Computed values

crystal	symmetry	method	remark	result
MgGa$_{2}$SnN$_{4}$	No. 121	r²SCAN	-	bulk elastic modulus 163 GPa
BaSrLaBiO$_{6}$	No. 2	HSE06	-	volume 16.4 Å3/atom
Pr$_{2}$PbO	No. 129	HSE06	4f levels left out	theoretical bandgap energy 0.00 eV
ordered ZnSe$_{0.25}$S$_{0.75}$	No. 160	r²SCAN	-	mass per unit volume 4.46 g/cc; energy relative to competing phases 9 meV atom⁻¹; cohesive energy per atom 3.09 eV/atom